Calculated properties

RhCl(CO) adsorbed on Rh(211) with an O precoverage of 15.0 nm⁻², surface cell area 1.07 nm² by rev-vdW-DF2 (remark: this method missed its lab check on clean surfaces; the surface itself rearranges; the layer rearranges into a higher form than its reference, and a lower one may exist; the search may have missed a lower arrangement of the layer; it binds differently on the clean surface) → change in adsorption energy relative to the clean surface (positive = weaker binding) 1.71 eV